First-principles data

formula; space group; case; method; remark; result
hexagonal hafnium; P63/mmc; interstitial Pd; RPBE on r²SCAN geometries; not checked against measurements; solution energy (against bulk Pd) 1.72 eV
m-hafnia; -; O vacancy next to a C-on-O substitution, on the O site with 4 Hf neighbours at a mean 2.20 Å and the O site with 3 Hf neighbours at a mean 2.08 Å, net spin 1 μB at charge +3 and 0 μB at charge +2, in a metastable form at charge +3; HISS; "it has rearranged away from the named sites; one charge is never the lowest (negative U); such values missed their lab check"; emission width at 0 K (electron capture at charge +3) 0.49 eV
orthorhombic titanium disilicide; Cmcm; B diffusing interstitially, on the way B takes a site of Si and pushes that atom out; RPBE on rescaled r²SCAN geometries; "not checked against measurements; one hop wasn't confirmed by a DFT saddle, so a barrier may be higher; reaching this path from the most stable site may cost more"; "migration barrier for diffusion within the (010) plane (without zero-point energy) 1.36 eV; migration barrier for diffusion within the (010) plane (with zero-point energy from r2SCAN) 1.32 eV"
loss of one I atom from adsorbed SiF2I2 to the surface, forming SiF2I* and I*, on Si-terminated Mo5Si3(110); -; -; r²SCAN+rVV10//rev-vdW-DF2; the same calculation in rev-vdW-DF2 missed its lab check; "activation barrier from the adsorbed reactant 0.23 eV; energy of the transition state relative to the gas-phase reactant -0.36 eV"
Ge–O rupture in Ge(GeH3)3–OGeH3 by HF2⁻ in aqueous medium (cluster model, native GeOx); -; 3 further explicit waters, etchant at 1 mol/L, associative path; r²SCAN-D4/SMD//B3LYP-D4; this method missed its lab check; "Gibbs energy barrier at 25 °C (largest rise from the reactants or any minimum reached first) 65.4 kJ/mol; log10 of the Eyring rate per bond in s⁻¹ (25 °C, 1 mol/L of etchant) 1.3"
complexation equilibrium [Bi(CH3N5)(OH)(H2O)4]²⁺ + CH2N5⁻ ⇌ [Bi(CH3N5)2(OH)2(H2O)2]⁺ + H2O in water; -; ligand, in any protonation state: 5-aminotetrazolate; r²SCAN-D4/SMD//B3LYP-D4 with 12 explicit outer waters; "the same calculation in ωB97M-V/SMD missed its lab check; the method's mean absolute error on like measurements is 2.9 log units"; log10 of the binding constant at 25 °C 2.7
reaction NiCp2* + H* → Ni(Cp)* + CpH* on Ni/Si-terminated NiSi(111) precovered with 2.6 H per nm²; -; 1.54 nm² cell; harmonic transition-state theory on r²SCAN+rVV10//rev-vdW-DF2; "the same calculation in rev-vdW-DF2 missed its lab check on clean surfaces' barriers; the layer rearranges into a higher form than its reference, and a lower one may exist; the path may rise further; the barrier may be too low, as DFT didn't follow the whole path; only an estimate, as no saddle converged; may be too fast, as any rise to the separated fragments isn't counted"; "log10 of the forward rate constant in s⁻¹ (200 °C, per site at unit coverages) 2.3; log10 of the forward rate constant in s⁻¹ (300 °C, per site at unit coverages) 4.2; log10 of the forward rate constant in s⁻¹ (400 °C, per site at unit coverages) 5.5"
bare Ta(110); -; "surface Ta atom (bonded to 2 H and 10 Ta, and to P of the adsorbate; 0.2 Å above the adsorbate-free surface's top heavy atom) beside reacted PH3 (split into P (on Ta) and 3 × H (on Ta)), coverage 0.81 per nm²"; RPBE ΔSCF on r²SCAN+rVV10 geometries; "its lab check passed, but had no case like this; other products may be lower"; "core-level Ta 4f7/2 binding energy (from the Fermi level, calibrated to one measured line) 22.36 eV; core-level Ta 4f7/2 binding-energy shift (relative to the substrate's own line) 0.80 eV"
cubic magnesium oxide; Fm-3m; interstitial H next to a B-on-Mg substitution, charge +1, spin 1/2, about Cs symmetry, nucleus: O with 5 Mg at 1.99 to 2.07 Å, 2.79 Å from the atom with the most spin, mean of 2 alike; HSE; this charge is never the stable one; "isotropic ¹⁷O hyperfine coupling a -19.5 MHz; axial ¹⁷O hyperfine coupling b (A∥ = a + 2b) -4.31 MHz; quadrupole coupling eQVzz/h of ¹⁷O 1.20 MHz; field-gradient asymmetry η 0.17; net spin on the atom (in its Voronoi cell) 0.025 electrons; net s spin on the atom (in its PAW sphere) 0.002 electrons"
heavily tellurium-doped InN (P63mc, 6.25% of the nitrogen replaced, 2.0×10²¹ dopant atoms/cm³); -; periodic array of neutral dopants, at the undoped r2SCAN lattice, no spin-orbit coupling; HSE06 on r²SCAN geometries; this method missed its lab check; "rise of the absorption edge (undoped host with as many electrons in rigid bands) 2.386 eV; optical effective mass (undoped host with as many electrons in rigid bands) 0.522 m_e; unscreened plasma energy (undoped host with as many electrons in rigid bands) 2.30 eV"
AlH(CH3)2 adsorbed on a RuAl(100) slab, Al-terminated and precovered with 3.1 Cp per nm²; -; 1.61 nm² cell; optB88-vdW//rev-vdW-DF2; "the same calculation in rev-vdW-DF2 missed its lab check on clean surfaces; an adsorbed state may be short-lived"; adsorption energy (negative if bound) -1.15 eV
indium zinc oxide (amorphous, 1 In per 2 Zn); -; "O atom (bonded to 1 In and 3 Zn; 3.90 Å from the defect) at interstitial H (charge +1; as a hydroxyl; nearest metals In at 2.5 Å, In at 2.5 Å, In at 2.6 Å, In at 2.7 Å and In at 3.5 Å)"; r²SCAN; "not checked against measurements; a learned potential made the glass; includes a lasting rearrangement of the glass; without the cell's charged background, about 0.2 eV higher per unit of positive charge; with the core hole its sign may differ"; "initial-state O 1s binding-energy shift (relative to its element's mean in the defect-free film) 0.00 eV; initial-state O 1s binding-energy shift (relative to the same atom without the defect) -0.31 eV"